First-principles data

Gd3CdO (No. 166), -3% uniaxial deformation along [0001], cell otherwise fixed / DFT (PBEsol) (remark: doubtful: the average over energy may be far from the value at the Fermi level itself, and can even change the other way) / density of states within about 0.4 eV of the Fermi level 1.012 states/eV per atom
Al2Mg3Co6Si (No. 71), under 4.5 GPa / DFT-LDA / density of states within about 0.4 eV of the Fermi level 0.642 states/eV per atom
Sn3Hg3Se2Te4 (Cm) / rev-vdW-DF2 / density of states within about 0.4 eV of the Fermi level 0.401 states/eV per atom
MgPt2Ni (P4/mmm), no spin / DFT (PBEsol) / density of states within about 0.4 eV of the Fermi level 0.973 states/eV per atom / energy relative to the ferromagnetic start 7.14 meV per Ni atom
CsPdAu3C6N6 (P312) / DFT-LDA (remark: doubtful: the average over energy may be far from the value at the Fermi level itself, and can even change the other way) / density of states within about 0.4 eV of the Fermi level 0.330 states/eV per atom
Pd6ZnHf (No. 123) / DFT (r2SCAN) (remark: doubtful: the average over energy may be far from the value at the Fermi level itself, and can even change the other way) / density of states within about 0.4 eV of the Fermi level 0.598 states/eV per atom
Co2FeB (No. 62), under biaxial strain of -1.2% in the (010) plane / DFT (r2SCAN) / density of states within about 0.4 eV of the Fermi level 0.644 states/eV per atom / spin polarisation near the Fermi level -57.00 % / largest spin moment on one atom 2.813 μB / energy relative to the unstrained cell 2.943 meV/atom / mean in-plane stress, positive in tension -4.330 GPa
TiCoNiAl (P42/mmc) / HISS / density of states within about 0.4 eV of the Fermi level 0.456 states/eV per atom
Al6Ga2Mn (No. 190) / hybrid DFT (HSE06) / density of states within about 0.4 eV of the Fermi level 0.143 states/eV per atom
Al5BP6 (No. 12) / TM / density of states within about 0.4 eV of the Fermi level 0.190 states/eV per atom
LTO CuLa2O4 / DFT-LDA / density of states within about 0.4 eV of the Fermi level 0.155 states/eV per atom
murchisite (Cr5S6) / DFT (r2SCAN) (remark: not the ground state) / density of states within about 0.4 eV of the Fermi level 0.350 states/eV per atom / spin polarisation near the Fermi level 80.54 % / largest spin moment on one atom 3.744 μB [experiment: ordered moment 2.77 μB (for Cr, 4.2 K, Cr II site)]
NiCr3N (No. 115) / OFR2 / density of states within about 0.4 eV of the Fermi level 1.195 states/eV per atom
Ga3B5N5P3 (No. 156) / r2SCAN+D4 / density of states within about 0.4 eV of the Fermi level 0.264 states/eV per atom
PtCu3RuTa (No. 8), ordering with Cm symmetry, 33% of pairs unlike / DFT (r2SCAN) / density of states within about 0.4 eV of the Fermi level 0.606 states/eV per atom / energy relative to the R3m order 16.30 meV/atom
AlV3N2 (No. 194) / hybrid DFT (HSE06) / density of states within about 0.4 eV of the Fermi level 0.616 states/eV per atom
NiPdPtFe (No. 25) / AM05 / density of states within about 0.4 eV of the Fermi level 0.966 states/eV per atom / spin polarisation near the Fermi level -55.51 % / largest spin moment on one atom 3.116 μB
InPdV2Nb2 (No. 35), -2.4% uniaxial deformation along [010], cell otherwise fixed / DFT (r2SCAN) / density of states within about 0.4 eV of the Fermi level 0.742 states/eV per atom / energy relative to the unstrained cell 9.033 meV/atom / uniaxial stress, positive in tension -7.199 GPa
Co3RuAg6Cu6 (Pm), +1% uniaxial strain along [100] / DFT (r2SCAN) / density of states within about 0.4 eV of the Fermi level 0.484 states/eV per atom / spin polarisation near the Fermi level -29.82 % / largest spin moment on one atom 2.059 μB / energy relative to the unstrained cell 0.483 meV/atom / uniaxial stress, positive in tension 1.318 GPa
Pt2Co (No. 141), ferromagnetic order / DFT (r2SCAN) / density of states within about 0.4 eV of the Fermi level 0.896 states/eV per atom / spin polarisation near the Fermi level -49.42 % / largest spin moment on one atom 2.256 μB
Ga4ZnLiCo6 (No. 139), under biaxial strain of -0.5% in the (100) plane / DFT (r2SCAN) / density of states within about 0.4 eV of the Fermi level 0.638 states/eV per atom / energy relative to the unstrained cell 0.636 meV/atom / mean in-plane stress, positive in tension -1.862 GPa
FePt3Ni2 (P1), P1 order / DFT-LDA / density of states within about 0.4 eV of the Fermi level 1.136 states/eV per atom / spin polarisation near the Fermi level -37.26 % / largest spin moment on one atom 2.989 μB
Ti2VSi3C6 (No. 156), under 8 GPa / rSCAN / density of states within about 0.4 eV of the Fermi level 0.270 states/eV per atom
TiCo6Ge6 (P6/mmm), -0.75% uniaxial strain along [0001] / DFT (r2SCAN) / density of states within about 0.4 eV of the Fermi level 0.613 states/eV per atom / energy relative to the unstrained cell 0.732 meV/atom / uniaxial stress, positive in tension -2.687 GPa